When CoNiAl2 intermetallic [Imm2] is calculated with LAK, the density of states N(E) averaged over approximately EF ± 0.4 eV is 0.271 states/eV per atom, the DOS spin polarization near EF is 16.01 % and the maximum spin magnetic moment on a single atom is 1.178 μ_B. We ran PBE on the titanium niobium silicide Ti3NbSi4 [Pmmm] and found that its density of states N(E) averaged over approximately EF ± 0.4 eV is 0.611 states/eV per atom. When NbAl intermetallic [Cmmm] is calculated with WC, the density of states N(E) averaged over approximately EF ± 0.4 eV is 0.545 states/eV per atom. When a neutral Zn-on-Cu antisite (site 3 of 3) in CuZnO2 [P3m1] (48-atom cell) is calculated with AM05, the density of states N(E) averaged over approximately EF ± 0.4 eV is 0.681 states/eV per atom. When Va_Pd⁰ in PdNi3Ge2Si2 [Pm] (32-atom host supercell) is calculated with r²SCAN, the density of states N(E) averaged over approximately EF ± 0.4 eV is 0.293 states/eV per atom. We ran r2SCAN+rVV10 on C substituting for N in Hf3ZnN [Cmcm] (1 in 6) and found that its density of states N(E) averaged over approximately EF ± 0.4 eV is 0.536 states/eV per atom. We ran PBEsol on Va_Al⁰ (site 2 of 3) in WAl5 intermetallic [P6_322] (36-atom host supercell) and found that its density of states N(E) averaged over approximately EF ± 0.4 eV is 0.259 states/eV per atom. We ran r²SCAN on the tungsten molybdenum silicide WMoSi4 [C2/m] and found that its density of states N(E) averaged over approximately EF ± 0.4 eV is 0.095 states/eV per atom. When La3Y intermetallic [P6_3/mmc] is calculated with revTPSS, the density of states N(E) averaged over approximately EF ± 0.4 eV is 1.723 states/eV per atom. We ran PBE on Cu_Fe in L12 Ni3Fe (on 1 of 8 sublattice sites) and found that its density of states N(E) averaged over approximately EF ± 0.4 eV is 0.881 states/eV per atom, its DOS spin polarization near EF is -56.00 % and its maximum spin magnetic moment on a single atom is 2.897 μ_B. We ran LDA on Ge substituting for In (site 5 of 6) in In6Al2N7As [Cm] (1 in 12) and found that its density of states N(E) averaged over approximately EF ± 0.4 eV is 0.113 states/eV per atom. When a free-standing 2D crystal of ZrSnS2Se2 is calculated with PBE (remark: doubtful), the density of states N(E) averaged over approximately EF ± 0.4 eV is 0.153 states/eV per atom. When As_P (site 2 of 2) in manganese phosphide Mn2P [P-62m] (doped with 16.7% arsenic) is calculated with PBE, the density of states N(E) averaged over approximately EF ± 0.4 eV is 0.896 states/eV per atom, the DOS spin polarization near EF is 25.17 %, the net spin magnetic moment per cell is 21.2 μ_B and the maximum spin magnetic moment on a single atom is 2.879 μ_B. We ran r²SCAN on Va_Sn⁰ (site 1 of 4) in Sn4SiGe3 [Pm] (32-atom host supercell) and found that its density of states N(E) averaged over approximately EF ± 0.4 eV is 0.265 states/eV per atom. We ran WC on a neutral H interstitial in hcp Al [P63/mmc] (36-atom cell) and found that its density of states N(E) averaged over approximately EF ± 0.4 eV is 0.404 states/eV per atom. When Va_Mo⁰ in tungsten molybdenum chromium nitride W2MoCrN4 [P3m1] (32-atom host supercell) is calculated with PBE (remark: doubtful), the density of states N(E) averaged over approximately EF ± 0.4 eV is 0.452 states/eV per atom, the DOS spin polarization near EF is 6.53 %, the net spin magnetic moment per cell is 0.607 μ_B and the maximum spin magnetic moment on a single atom is 2.165 μ_B.